When Ba₂MgIrO₆ [Fm3̄m, cubic] (on the lattice of Sr2MgIrO6) is calculated with DFT-PBE, the density of states within about 0.2 eV of the Fermi energy is 0.421 states/eV per atom, the spin polarisation of the electronic states near the Fermi level is 21.40 % and the highest spin moment of any atom is 1.171 μ_B.
We ran WC on MgAg₂ [Immm, orthorhombic] (-2.25% uniaxial strain along [001], other dimensions held) and found that its density of states within about 0.2 eV of the Fermi energy is 0.285 states/eV per atom and its average Fermi velocity is 12.56 10⁵ m/s.
We ran DFT (LDA) on IrPb [Pm-3m] and found that its density of states within about 0.2 eV of the Fermi energy is 1.390 states/eV per atom and its average Fermi velocity is 3.463 10⁵ m/s.
We ran DFT (LDA) on 1T-platinum ditelluride and found that its density of states within about 0.2 eV of the Fermi energy is 0.410 states/eV per atom.